Relaxed structures from a DFT study of Ru substituting for Ni at the coincidence interface of NiAl(110) with N-terminated wurtzite AlN(000-1)

They can include metastable forms and reference structures, such as a clean host or a free molecule. Learned potentials proposed many of the starting structures, and made any amorphous part.

A slab (Al98N44Ni53Ru, net moment 6.8 μB), relaxed in r2SCAN with the first 38 atoms held:
196
Lattice="0 8.0993 0 -11.4542 0 0 0 0 35.66" pbc="T T F"
N -9.78 0.406 13.835
N -4.585 1.871 13.835
N -7.696 2.583 13.781
N -10.831 3.317 13.76
N -2.509 4.079 13.802
N -5.62 4.825 13.829
N -8.712 5.543 13.826
N -0.382 6.274 13.809
N -3.549 7.023 13.772
N -6.683 7.758 13.758
N -1.451 1.138 13.863
Al -2.155 5.847 14.304
Al -3.206 0.655 14.429
Al -6.334 1.389 14.372
Al -9.443 2.183 14.405
Al -10.458 5.036 14.375
Al -5.301 6.611 14.374
Al -1.115 2.923 14.454
Al -4.247 3.633 14.496
Al -7.349 4.309 14.469
Al -8.4 7.311 14.474
Al -0.059 8.02 14.504
Ni -9.267 3.592 16.743
Ni -6.362 7.704 16.664
Ni -3.523 7.71 16.779
Al -7.821 1.606 16.923
Al -4.938 1.633 16.898
Al -2.098 1.623 16.938
Ni -6.432 3.643 16.889
Ni -0.684 3.629 16.87
Ni -3.584 3.658 16.941
Ni -9.199 7.661 16.92
Al -10.706 1.596 16.952
Al -10.674 5.668 17.004
Al -7.819 5.661 16.959
Al -4.978 5.652 16.973
Al -2.094 5.662 17.019
Ni -0.631 7.693 16.954
N -6.326 1.444 6.546
N -4.243 3.665 6.541
N -10.491 5.133 6.516
N -0.078 8.073 6.501
N -3.202 0.723 6.624
N -9.449 2.194 6.629
N -1.124 2.918 6.631
N -7.367 4.394 6.619
N -2.156 5.873 6.639
N -5.283 6.605 6.553
N -8.406 7.347 6.626
Al -9.85 0.407 6.948
Al -1.403 1.105 6.947
Al -4.621 1.936 6.921
Al -5.57 4.859 6.919
Al -0.35 6.331 6.904
Al -6.606 7.796 6.928
Al -7.655 2.588 6.962
Al -10.818 3.434 6.965
Al -2.547 4.087 6.974
Al -8.801 5.559 6.952
Al -3.589 7.039 6.977
N -9.772 0.4 8.892
N -1.465 1.147 8.892
N -4.56 1.859 8.894
N -7.714 2.622 8.901
N -10.828 3.327 8.91
N -2.481 4.087 8.912
N -5.63 4.804 8.892
N -8.729 5.556 8.896
N -0.418 6.29 8.902
N -3.518 7.028 8.92
N -6.675 7.759 8.904
Al -3.197 0.696 9.441
Al -6.317 1.422 9.38
Al -9.447 2.153 9.433
Al -1.122 2.892 9.439
Al -4.247 3.627 9.395
Al -7.361 4.376 9.435
Al -10.489 5.109 9.389
Al -2.142 5.844 9.442
Al -5.292 6.57 9.381
Al -8.406 7.315 9.431
Al -0.08 8.052 9.394
N -6.322 1.446 11.326
N -9.449 2.172 11.346
N -4.25 3.654 11.337
N -10.48 5.123 11.338
N -5.29 6.594 11.326
N -8.425 7.332 11.349
N -0.082 8.081 11.344
N -3.198 0.718 11.366
N -1.13 2.911 11.353
N -7.366 4.388 11.355
N -2.156 5.861 11.37
Al -6.671 7.783 11.837
Al -9.792 0.419 11.903
Al -1.453 1.158 11.92
Al -4.584 1.901 11.886
Al -7.701 2.623 11.862
Al -10.831 3.36 11.855
Al -2.51 4.093 11.883
Al -5.62 4.838 11.889
Al -8.735 5.574 11.894
Al -0.396 6.315 11.871
Al -3.549 7.052 11.851
Ni -9.24 1.585 18.946
Ni -6.388 1.63 18.949
Al -10.671 3.628 18.893
Al -7.841 3.628 18.892
Al -4.98 3.64 18.932
Al -2.097 3.641 18.926
Al -10.669 7.684 18.939
Al -7.788 7.687 18.892
Al -4.976 7.698 18.854
Al -2.123 7.695 18.909
Ni -3.55 1.633 18.978
Ni -0.672 1.608 18.974
Ni -6.402 5.649 19.004
Ni -9.223 5.661 18.997
Ni -3.56 5.671 18.973
Ni -0.652 5.666 18.977
Ni -9.25 3.633 20.93
Ni -0.658 3.637 20.938
Ni -6.385 7.689 20.927
Ni -3.545 7.69 20.932
Al -10.681 1.613 20.961
Al -7.822 1.609 20.961
Al -4.967 1.613 20.968
Al -2.102 1.615 20.972
Ni -6.404 3.638 20.972
Ni -3.534 3.642 20.969
Al -10.681 5.659 20.985
Al -7.826 5.663 20.999
Al -4.964 5.666 20.987
Al -2.097 5.665 20.979
Ni -9.24 7.687 20.972
Ni -0.67 7.69 20.952
Ni -9.257 1.599 22.975
Ni -6.393 1.62 22.97
Ni -3.535 1.621 22.985
Ni -0.658 1.602 22.974
Al -10.682 3.637 22.988
Al -7.847 3.634 22.989
Al -4.973 3.637 22.991
Al -2.07 3.641 22.993
Ni -6.395 5.646 23.002
Ni -9.266 5.675 23.026
Ni -3.527 5.651 22.996
Ni -0.652 5.671 23.007
Al -10.683 7.687 22.986
Al -7.81 7.688 22.997
Al -4.965 7.687 22.991
Al -2.111 7.685 22.983
Al -10.682 1.642 25.006
Al -7.819 1.607 24.986
Al -4.986 1.62 25.01
Al -2.102 1.615 24.965
Ni -9.242 3.639 25.028
Ni -6.442 3.647 25.031
Ni -3.539 3.645 24.98
Al -7.824 5.674 25.012
Al -4.974 5.674 25.011
Al -2.092 5.676 25.004
Ni -9.264 7.687 25.035
Ni -6.391 7.694 25.05
Ni -3.55 7.696 25.049
Ni -0.641 7.69 24.995
Ni -0.62 3.641 25.066
Al -10.677 5.633 25.067
Ni -9.267 1.579 26.925
Ni -0.699 1.657 26.935
Ni -3.518 1.608 26.969
Ni -6.435 1.665 27.027
Al -4.944 3.659 26.964
Al -2.114 3.665 26.969
Ni -9.184 5.708 27.023
Ni -6.441 5.664 27.023
Ni -3.549 5.715 27
Ni -0.67 5.663 27.018
Al -2.055 7.703 27.016
Ni -10.586 3.658 27.15
Al -10.65 7.696 27.08
Al -7.821 7.735 27.099
Al -5.035 7.714 27.122
Al -7.943 3.561 27.153
Al -10.763 1.818 28.866
Ni -6.196 3.724 28.884
Ni -3.513 3.682 28.906
Ni -0.839 3.696 28.885
Ni -3.488 7.731 28.918
Al -4.928 1.65 29.021
Al -7.863 5.44 29.044
Al -10.668 5.546 28.981
Ru -0.648 7.742 29.025
Al -4.922 5.722 29.094
Al -2.139 1.672 29.159
Al -2.13 5.699 29.177
